DFT results

According to r²SCAN, the (100) face of eta-Sn₄Au (Ccce, orthorhombic) (film 13.1 angstroms in thickness) has an average nearest-neighbor distance of 2.799 Å, a film thickness (nucleus to nucleus) of 12.12 Å and a separation of the closest pair of atoms of 2.754 Å.
At the r²SCAN level, the (010) face of InCu₂SeS₂ (Cc, monoclinic) (film 11.6 angstroms in thickness) shows an average nearest-neighbor distance of 2.297 Å, a film thickness (nucleus to nucleus) of 10.07 Å and a separation of the closest pair of atoms of 2.188 Å.
According to r²SCAN, the (110) surface of TiIrPdCu (F-43m) (6.4 Å film) has an average nearest-neighbor distance of 2.554 Å, a film thickness (nucleus to nucleus) of 4.605 Å and a separation of the closest pair of atoms of 2.525 Å.
At the HSE level, the (010) face of R-niobium pentoxide (C2/m, monoclinic) (film 9.6 angstroms in thickness) shows an average nearest-neighbor distance of 1.836 Å, a film thickness (nucleus to nucleus) of 8.480 Å and a separation of the closest pair of atoms of 1.749 Å.
At the r²SCAN level, the (101̄0) face of intermetallic Y₄Ag₂ZnAl (R3̄m, rhombohedral) (film 4.4 angstroms in thickness) shows an average nearest-neighbor distance of 2.922 Å, a film thickness (nucleus to nucleus) of 3.091 Å and a separation of the closest pair of atoms of 2.860 Å.
At the GGA-PBEsol level, a (001)-oriented film of rubidium silver sulfide RbAgS₃ (film thickness ~10 Å, plane indexed on the ordered lattice, O replacing the outermost S atoms) shows an average nearest-neighbor distance of 2.178 Å, a thickness between the outermost atoms of 8.484 Å and a nearest-neighbor distance between a substituted site and the rest of the film of 1.622 Å.
According to GGA-PBEsol, the (11-20) surface of HfZr3Sb2P2 (P3m1) (5.7 Å film) has an average nearest-neighbor distance of 2.564 Å, a film thickness (nucleus to nucleus) of 4.330 Å and a separation of the closest pair of atoms of 2.426 Å.
At the GGA-PBEsol level, the (110) face of intermetallic MnCo₃Ga₄ (P4/mmm, tetragonal) (film 3.9 angstroms in thickness) shows an average nearest-neighbor distance of 2.469 Å, a film thickness (nucleus to nucleus) of 2.504 Å and a separation of the closest pair of atoms of 2.430 Å.
At the GGA-PBEsol level, the (001) surface of Ti2Co (I4/mmm) (9.5 Å film) shows an average nearest-neighbor distance of 2.501 Å, a film thickness (nucleus to nucleus) of 7.535 Å and a separation of the closest pair of atoms of 2.438 Å.
At the r²SCAN level, the (110) surface of Pd2ZnIn (Fm-3m) (8.9 Å film) shows an average nearest-neighbor distance of 2.672 Å, a film thickness (nucleus to nucleus) of 7.258 Å and a separation of the closest pair of atoms of 2.619 Å.
According to r²SCAN, the (001) face of barium nickel oxide Ba₂NiO₄ (I4/mmm, tetragonal) (film 6.4 angstroms in thickness) has an average nearest-neighbor distance of 2.135 Å, a film thickness (nucleus to nucleus) of 3.743 Å and a separation of the closest pair of atoms of 1.872 Å.
At the r²SCAN level, the (110) surface of Ti3Ru2Au (P4/mmm) (8.6 Å film) shows an average nearest-neighbor distance of 2.591 Å, a film thickness (nucleus to nucleus) of 6.644 Å and a separation of the closest pair of atoms of 2.466 Å.
At the r²SCAN level, the (110) face of barium platinum antimonide BaPt₂Sb₂ (C2/m, monoclinic) (film 4.8 angstroms in thickness) shows an average nearest-neighbor distance of 2.740 Å, a film thickness (nucleus to nucleus) of 2.796 Å and a separation of the closest pair of atoms of 2.646 Å.
According to r²SCAN, the (110) face of intermetallic TiAgAl₂ (P4mm, tetragonal) (film 8.4 angstroms in thickness) has an average nearest-neighbor distance of 2.699 Å, a film thickness (nucleus to nucleus) of 6.575 Å and a separation of the closest pair of atoms of 2.679 Å.
According to GGA-PBEsol, a (001)-oriented film of intermetallic Au₂Cu (t ≈ 11 Å, outermost Au atoms replaced with Zn) has an average nearest-neighbor distance of 2.544 Å, a thickness between the outermost atoms of 8.675 Å and a nearest-neighbor distance between a substituted site and the rest of the film of 2.478 Å.
At the r²SCAN level, the (100) face of intermetallic Y₂HfRh₂ (P4/mbm, tetragonal) (film 6.9 angstroms in thickness) shows an average nearest-neighbor distance of 2.707 Å, a film thickness (nucleus to nucleus) of 5.905 Å and a separation of the closest pair of atoms of 2.553 Å.
According to HSE, the (010) face of magnesium cadmium mercury telluride MgCd₂Hg₂Te₅ (Imm2, orthorhombic) (film 9.2 angstroms in thickness) has an average nearest-neighbor distance of 2.776 Å, a film thickness (nucleus to nucleus) of 7.474 Å and a separation of the closest pair of atoms of 2.739 Å.
At the GGA-PBEsol level, a (11-20) film of RuCu (about 8 Å thick, with Ir for the outermost Ru) shows an average nearest-neighbor distance of 2.506 Å, a thickness between the outermost atoms of 6.310 Å and a nearest-neighbor distance between a substituted site and the rest of the film of 2.487 Å.
According to GGA-PBEsol, the (010) surface of SrAgVTe3 (P21/m) (8.4 Å film) has an average nearest-neighbor distance of 2.738 Å, a film thickness (nucleus to nucleus) of 7.492 Å and a separation of the closest pair of atoms of 2.539 Å.
According to r²SCAN, the (112̄0) face of strontium palladium antimonide SrPdSb (P6̄m2, hexagonal) (film 9.1 angstroms in thickness) has an average nearest-neighbor distance of 2.807 Å, a film thickness (nucleus to nucleus) of 7.276 Å and a separation of the closest pair of atoms of 2.573 Å.
According to r²SCAN, the (001) face of intermetallic BaIrIn₂ (Cmcm, orthorhombic) (film 8.1 angstroms in thickness) has an average nearest-neighbor distance of 2.801 Å, a film thickness (nucleus to nucleus) of 6.834 Å and a separation of the closest pair of atoms of 2.683 Å.
According to r²SCAN, the (100) face of yttrium iridium platinum silicide YIrPtSi₂ (P4/nmm, tetragonal) (film 4.1 angstroms in thickness) has an average nearest-neighbor distance of 2.484 Å, a film thickness (nucleus to nucleus) of 2.417 Å and a separation of the closest pair of atoms of 2.331 Å.
At the r²SCAN level, the (010) face of gold antimonide Au₃Sb₂ (Pbam, orthorhombic) (film 16.8 angstroms in thickness) shows an average nearest-neighbor distance of 2.652 Å, a film thickness (nucleus to nucleus) of 15.67 Å and a separation of the closest pair of atoms of 2.604 Å.
At the r²SCAN level, the (100) face of Si₂CGe (C2, monoclinic) (film 6.9 angstroms in thickness) shows an average nearest-neighbor distance of 1.968 Å, a film thickness (nucleus to nucleus) of 6.251 Å and a separation of the closest pair of atoms of 1.792 Å.
At the r²SCAN level, the (110) face of cesium platinum telluride Cs₂Pt₃Te₄ (Fmmm, orthorhombic) (film 12.1 angstroms in thickness) shows an average nearest-neighbor distance of 2.870 Å, a film thickness (nucleus to nucleus) of 9.969 Å and a separation of the closest pair of atoms of 2.518 Å.
According to r²SCAN, the (101̄0) face of intermetallic CuPd₆AuSn₄ (P3̄m1, trigonal) (film 11.7 angstroms in thickness) has an average nearest-neighbor distance of 2.659 Å, a film thickness (nucleus to nucleus) of 10.77 Å and a separation of the closest pair of atoms of 2.549 Å.
At the r²SCAN level, the (110) face of intermetallic ZrTiPd (I4mm, tetragonal) (film 11.2 angstroms in thickness) shows an average nearest-neighbor distance of 2.691 Å, a film thickness (nucleus to nucleus) of 8.934 Å and a separation of the closest pair of atoms of 2.539 Å.
According to r²SCAN, the (110) face of francium nickel telluride Fr₂Ni₃Te₄ (Fmmm, orthorhombic) (film 11.4 angstroms in thickness) has an average nearest-neighbor distance of 2.768 Å, a film thickness (nucleus to nucleus) of 10.09 Å and a separation of the closest pair of atoms of 2.315 Å.
At the HSE level, the (010) face of calcium phosphide CaP₄ (P2₁/c, monoclinic) (film 5.2 angstroms in thickness) shows an average nearest-neighbor distance of 2.242 Å, a film thickness (nucleus to nucleus) of 3.941 Å and a separation of the closest pair of atoms of 2.019 Å.
According to r²SCAN, the (010) face of rhodium silicide Rh₂Si (Pnma, orthorhombic) (film 7.8 angstroms in thickness) has an average nearest-neighbor distance of 2.378 Å, a film thickness (nucleus to nucleus) of 5.971 Å and a separation of the closest pair of atoms of 2.352 Å.
At the GGA-PBEsol level, a (110) film of PtGe2 (about 11 Å thick, with Ir for the outermost Pt) shows an average nearest-neighbor distance of 2.512 Å, a thickness between the outermost atoms of 8.442 Å and a nearest-neighbor distance between a substituted site and the rest of the film of 2.426 Å.
At the r²SCAN level, the (112̄0) face of InSbSnS (R3m, rhombohedral) (film 9.5 angstroms in thickness) shows an average nearest-neighbor distance of 2.628 Å, a film thickness (nucleus to nucleus) of 7.893 Å and a separation of the closest pair of atoms of 2.524 Å.